DFT results

* SrMnO(BO3) [Pnma], (001) surface, ending in B over 2 O, from the bulk band edges: r2SCAN+U ionisation energy 5.28 eV
* SrCaMo2O8 [I-4m2], (101) surface, ending in Ca over 2 O, from the bulk band edges: HSE06 ionisation energy 7.49 eV
* barium nickel fluoride Ba<sub>2</sub>NiF<sub>6</sub> [I4/mmm], (001)-oriented surface, half a layer of Ba termination above 2 F, from the bulk band edges: r2SCAN+U ionisation energy 3.87 eV
* NiMn(SeO<sub>4</sub>)<sub>2</sub> (0001) [P-3m1], O termination above half a layer of Mn and Se, from the bulk band edges: HSE06 ionisation energy 7.63 eV
* Ba4RhO6 [R-3c], (10-11) surface, ending in half a plane of Ba over O, from the bulk band edges: HSE06 (remark: The ionisation energy lies outside the usual range, so it may be wrong) ionisation energy 2.47 eV
* Zn4Se3S [R3m], (10-116) surface, ending in Zn4Se3S over Zn4Se3S, from the bulk band edges: r²SCAN ionisation energy 5.94 eV
* jacobsite (Mn ferrite), (110)-oriented surface, half a layer of Fe termination above O, from the bulk band edges: HSE06 ionisation energy 6.05 eV
* BaNi2(AsO4)2 [R-3], (0001) surface, ending in half a plane of Ba over O, from the bulk band edges: r2SCAN+U ionisation energy 5.21 eV
* SrCuSeF (101) [P4/nmm], Sr termination above CuF, from the bulk band edges: r²SCAN ionisation energy 2.48 eV
* LaMnSbO6 [P312], (0001) surface, ending in half a plane of La over 3 O, from the bulk band edges: r2SCAN+U ionisation energy 4.78 eV
* hexagonal barium monoaluminate (0001) [P6<sub>3</sub>], 3 Al termination above AlO<sub>3</sub>, from the bulk band edges: r²SCAN ionisation energy 6.56 eV
* BaCuScSeS<sub>2</sub> (100) [Cmcm], BaCuScSeS<sub>2</sub> termination above BaCuScSeS<sub>2</sub>, from the bulk band edges: HSE06 ionisation energy 4.33 eV
* barium diazide (Ba(N<sub>3</sub>)<sub>2</sub>) [P2<sub>1</sub>/m], (101)-oriented surface, 2 N termination above N, from the bulk band edges: r²SCAN ionisation energy 6.89 eV
* cadmium zinc sulfide CdZnS<sub>2</sub> [P-4m2], (100)-oriented surface, CdS termination above ZnS, from the bulk band edges: r²SCAN ionisation energy 6.10 eV
* Ba3ZrS5 [I4/mcm], (110) surface, ending in half a plane of Ba2S2 over BaS2, from the bulk band edges: HSE06 ionisation energy 4.91 eV
* Ca3Ti2O7 [I4/mmm], (001) surface, ending in TiO2 over Ca, from the bulk band edges: HSE06 ionisation energy 6.85 eV
* DyMoO<sub>4</sub>Cl (100) [C2/m], O termination above Cl and Mo, from the bulk band edges: HSE06 (remark: 4f levels left out) ionisation energy 9.68 eV
* Ba3Mn2O8 [R-3m], (10-11) surface, ending in half a plane of Ba over Ba and O, from the bulk band edges: HSE06 ionisation energy 4.58 eV
* rubidium dihydrogen phosphite (RbH<sub>2</sub>PO<sub>3</sub>) [P2<sub>1</sub>/c], (011)-oriented surface, H termination above H and O, from the bulk band edges: HSE06 ionisation energy 7.57 eV
* barium strontium titanium oxide BaSr<sub>3</sub>Ti<sub>4</sub>O<sub>12</sub> [P4/mmm], (100)-oriented surface, Ti<sub>4</sub>O<sub>8</sub> termination above BaSr<sub>3</sub>O<sub>4</sub>, from the bulk band edges: HSE06 ionisation energy 7.34 eV
* As2O5 [P41212], (100) surface, ending in O over O and As, from the bulk band edges: HSE06 ionisation energy 10.92 eV
* beta-germanium(IV) sulfide (001), 3 S termination above 2 S, from the bulk band edges: HSE06 ionisation energy 7.13 eV
* magnesium tantalum sulfide MgTa<sub>2</sub>S<sub>4</sub> [Imm2], (010)-oriented surface, 2 S termination above 2 Ta, from the bulk band edges: HSE06 ionisation energy 5.75 eV
* calcium copper platinum oxide Ca<sub>7</sub>CuPt<sub>2</sub>O<sub>12</sub> [C2], (001)-oriented surface, Ca termination above O, from the bulk band edges: r²SCAN ionisation energy 4.24 eV